Q: What does DFT-r2SCAN give for the barium zinc oxide BaZn3O4 (space group P21, no. 4)?
A: The V/N is 14.1 Å^3/atom.

Task: estimate the DFT-r2SCAN result for BaPoO3 (space group R3c, no. 161).
Answer: V/N 17.5 Å^3/atom

Task: estimate the DFT-r2SCAN result for the lithium nickel chromium sulfide LiNiCr4S8 (space group F-43m, no. 216).
Answer: V/N 17.3 Å^3/atom

Task: estimate the DFT-r2SCAN result for Tl2Ba2GeSe5 (space group I4/m, no. 87).
Answer: E_form -1.21 eV per atom